Simulation summary

formula, space group, system, theory, remark, result, lab value
wurtzite AlN, P63mc, "(10-10) surface, 8.1 Å film", HSE06+D3(BJ)-ATM, -, calculated smallest direct gap 3.851 eV, "bulk AlN (wurtzite, P63mc): band gap 6.2 eV (300 K, direct)"
beta-Ge3N4, P63/m, "(0001) surface, 4.7 Å film", PBE0@PBE, -, ionization potential 7.3 eV, -
AlIn2Ga3P6, "Cm, monoclinic", -, DFT-PBE, doubtful: it includes the strain energy of another functional's geometry, energy of mixing from InGaP2 and AlGaP2 in the Cm structure 10.85 meV/atom, -
BN, -, "B-site Ge (Ge_B) in a sheet, sublattice concentration 1/16", DFT-HSE06, doubtful, ionization potential 5.8 eV, -
Sb2Se3, "Pnma, orthorhombic", "2D form, 2L", HSE06@PBE, -, calculated band gap 1.2 eV, "bulk Sb2Se3 (orthorhombic, Pnma): band gap 1.2 eV (0 K, approximate)"
β-cristobalite SiO2, "I-42d, tetragonal", "(110) slab, d_slab = 5.3 Å", RPBE+D3, doubtful: it includes the strain energy of another functional's geometry, surface energy 1.3 J/m², SiO2 (phase not stated): mean surface energy 0.3 J/m²
Cs2AgSbCl6 double perovskite, Fm-3m, -, DFT-PBE, -, mean electron mass 0.36 electron masses, -
zinc-blende InN, -, "neutral N vacancy (V_N), 32-atom simulation cell", DFT-PBEsol, -, mean outward shift of the defect site's first shell of neighbours -0.046 Å; largest shift of a host atom 0.046 Å, -
Hf5NbCN5, "P3m1, trigonal", -, AM05, -, density of states within about 0.4 eV of the Fermi level 0.297 states/eV per atom, -
CaCd2P2, P-3m1, "(11-20) surface, 6.5 Å film", PBE0@PBE, -, electron affinity 3.4 eV, -
Ni3InBi, "P-6m2, hexagonal", "neutral In vacancy (V_In), 30-atom cell, chemical potentials of the pure elements", MACE-MPA-0 (machine-learned potential), -, defect formation energy 2.5 eV, -
ordered AlP0.8As0.2, "R3m, rhombohedral", "(11-20) slab, d_slab = 5.9 Å", DFT (LDA), -, ionization potential 5.8 eV, -
ordered Ta0.5Nb0.5C, "P4/mmm, tetragonal", "(110) slab, d_slab = 6.7 Å", RPBE, -, density of states within about 0.2 eV of the Fermi level 0.359 states/eV per atom, -
Hf2ZrAl, "Pmm2, orthorhombic", -, DFT-PBEsol, -, density of states within about 0.4 eV of the Fermi level 0.937 states/eV per atom, -
SnGe2N4, "P21/m, monoclinic", "(010) slab, d_slab = 6.4 Å", MACE-MPA-0+D3(BJ) (machine-learned potential), -, surface energy 1.7 J/m², -
Ta4C5, "I4/m, tetragonal", "(001) slab, d_slab = 6.6 Å", SevenNet-0 (machine-learned potential), -, surface energy 1.9 J/m², -
NbW3, P4/mmm, "neutral Nb vacancy, 32-atom cell, Nb-rich", DFT-PBE, doubtful: it includes the strain energy of another functional's geometry, defect formation energy 4.5 eV, -
NbMo5, "P2/m, monoclinic", -, DFT-PBE, -, density of states within about 0.2 eV of the Fermi level 0.527 states/eV per atom; shear modulus (Hill average) 107.8 GPa; Young's modulus (Hill average) 281.8 GPa; Poisson's ratio (Hill average) 0.308; longitudinal speed of sound in a polycrystal 6.282 km/s; transverse speed of sound in a polycrystal 3.311 km/s, -
TaV, "Pm-3m, cubic", -, PW91, -, calculated band gap 0.0 eV, -
1T-SnSe2, -, "2D form, 1-layer slab", PBE+D3, -, electron affinity 5.2 eV, SnSe2 (P-3m1): electron affinity 5.18 eV (n-type)
Ga2PN, P-4m2, -, DFT (LDA), -, energy of mixing from GaP and GaN in the F-43m structure 240.8 meV/atom, -
2H-PbI2, "P-3m1, trigonal", "2D form, 3L", DFT (LDA), -, calculated band gap 2.2 eV, "bulk PbI2 (hexagonal, P-3m1): band gap 2.32 eV (298 K)"
ordered GaTe0.5Se0.5, "P-6m2, hexagonal", -, r2SCAN+D3(BJ), -, shear modulus (Hill average) 18.25 GPa; Young's modulus (Hill average) 44.96 GPa; elastic constant C11 90.12 GPa; elastic constant C12 23.45 GPa; elastic constant C13 9.37 GPa; elastic constant C33 28.99 GPa, -
vacancy-ordered double perovskite K2PtBr6, Fm-3m, "(111) surface, 12.2 Å film", HSE06@PBE, -, calculated band gap 2.4 eV, -